YMnCuSb2 (I-4m2, No. 119) was studied in SevenNet-0 (machine-learned potential) (remark: not the ground state), where its C44 equals 5.01 GPa, its Poisson's ratio (Voigt–Reuss–Hill average) equals 0.435, its longitudinal sound velocity vl (polycrystalline) equals 3.253 km/s, its polycrystalline shear wave velocity equals 1.099 km/s and its ΘD (elastic) equals 134.2 K.

Co7Ag (Fm-3m) was studied in PBEsol, where its C44 equals 145.4 GPa, its maximum site-projected spin moment equals 1.682 μ_B, its Poisson's ratio (Voigt–Reuss–Hill average) equals 0.304, its longitudinal sound velocity vl (polycrystalline) equals 6.026 km/s, its polycrystalline shear wave velocity equals 3.197 km/s and its ΘD (elastic) equals 475.2 K.

AgZn5 (P-62m, No. 189) was studied in PET-OMAD-S (machine-learned potential), where its C44 equals 48.44 GPa, its Poisson's ratio (Voigt–Reuss–Hill average) equals 0.332, its longitudinal sound velocity vl (polycrystalline) equals 4.347 km/s, its polycrystalline shear wave velocity equals 2.182 km/s and its ΘD (elastic) equals 301.0 K.

Within SevenNet-0 (machine-learned potential), AlSc7N8 (R-3m, No. 166) is found to have a C44 of 100.8 GPa, a Poisson's ratio (Voigt–Reuss–Hill average) of 0.276, a longitudinal sound velocity vl (polycrystalline) of 8.789 km/s, a polycrystalline shear wave velocity of 4.887 km/s and a ΘD (elastic) of 727.5 K.

Within AM05, RbBrF2 (R-3m, No. 166) is found to have a C44 of 0.04 GPa.

Within PET-OMat-S (machine-learned potential), TiSiC2 (P63mc) is found to have a C44 of 41.78 GPa, a Poisson's ratio (Voigt–Reuss–Hill average) of 0.310, a longitudinal sound velocity vl (polycrystalline) of 8.860 km/s, a polycrystalline shear wave velocity of 4.645 km/s and a ΘD (elastic) of 677.0 K.

Within PET-OMat-S (machine-learned potential), MgZr4N5 (I4/m) is found to have a C44 of 138.4 GPa, a Poisson's ratio (Voigt–Reuss–Hill average) of 0.221, a longitudinal sound velocity vl (polycrystalline) of 8.100 km/s, a polycrystalline shear wave velocity of 4.846 km/s and a ΘD (elastic) of 700.5 K.

Within PET-OMat-S (machine-learned potential), Nb4In3 (I4/mmm, No. 139) is found to have a C44 of 51.22 GPa, a Poisson's ratio (Voigt–Reuss–Hill average) of 0.328, a longitudinal sound velocity vl (polycrystalline) of 4.457 km/s, a polycrystalline shear wave velocity of 2.254 km/s and a ΘD (elastic) of 276.2 K.